HSE06 gives a Fe atom occupying a La lattice site in hexagonal lanthanum oxide (charge 0, spin 5/2, about C3v symmetry, nucleus: La with 7 O at 2.33 to 2.74 Å, 3.36 Å from the atom with the most spin, mean of 3 alike) (remark: hardly checked against measurements for such a metal; the isotropic part lacks core polarization) a principal ¹³⁹La hyperfine coupling of smallest magnitude of 4.89 MHz, a principal ¹³⁹La hyperfine coupling of second-largest magnitude of 5.04 MHz and a principal ¹³⁹La hyperfine coupling of largest magnitude of 7.02 MHz.